First-principles data

At the ωB97M-V/SMD//B3LYP-D4 with no outer waters level, the uncharged aqueous species [RuF2(OH)(H2O)3] (octahedral, doublet) shows a WBI(Ru–F) of 0.42, a Ru–hydroxido Wiberg BO of 0.70, a lowest Ru–OH2 Wiberg bond index of 0.25 and a max Wiberg BO for Ru–aqua bonds of 0.30.